[DFT-PBEsol] Nb₂Si (I4/mcm): theoretical band gap = 0.00 eV